Computed values

| Compound | Space group | System | Method | Remark | Isotropic ¹⁷⁷Hf hyperfine coupling a [MHz] | Axial ¹⁷⁷Hf hyperfine coupling b (A∥ = a + 2b) [MHz] |
|---|---|---|---|---|---|---|
| monoclinic HfO2 | P21/c, monoclinic | Co_Hf center, charge +2, spin 3/2, about C1 symmetry, nucleus: Hf with 7 O at 2.02 to 2.30 Å, 3.85 Å from the atom with the most spin | PBEsol on HSE06 geometries | hardly checked against measurements for such a metal; a lower, rearranged state exists; the ground state is unsure; another electronic state than HSE06's; the isotropic part lacks core polarization | -6.42 | -0.25 |